Calculated properties

polar Pca2₁ Hf$_{0.5}$Zr$_{0.5}$O$_2$ containing Ga on 12.5% of cation sites together with compensating O-site vacancies on 3.12% of O sites, epitaxially strained to the (111) plane of the polar phase at +2% biaxial strain, in its own lowest-energy orientation, single Hf$_{14}$Zr$_{14}$Ga$_4$O$_{62}$ SQS by r²SCAN+rVV10 (remark: not checked against measurements; the best-oriented polar phase is strongly distorted) → theoretical band gap E$_g$ (counting any defect levels) 4.1 eV
single-layer SnS-type Si$_2$STe with upper Si/S and lower Si/Te atoms, relaxed from a polar initial structure by HSE06 on r²SCAN+rVV10 geometries (remark: not checked against measurements; another form is lower than the polar one) → theoretical band gap E$_g$ 1.3 eV